{"formula": "NiSi(010) (Pnma, b < a and b < c) with 7.1 O atoms per nm² adsorbed on the clean surface", "case": "1.13 nm² surface cell", "xc": "rev-vdW-DF2//r²SCAN+rVV10", "remark": "a rebuilt layer, which a real surface needn't reach; the starting surface has a lower form", "work function Φ [eV]": 5.57, "change in work function from the unmodified surface [eV]": 0.70}
{"formula": "Au(100) + 11.9 S/nm² (adsorbed on the bare surface)", "case": "1.34 nm² surface cell", "xc": "RPBE//r²SCAN+rVV10", "remark": "a rebuilt layer, which a real surface needn't reach; r2SCAN+rVV10 missed its lab check on level shifts", "work function Φ [eV]": 5.67, "change in work function from the unmodified surface [eV]": 0.82}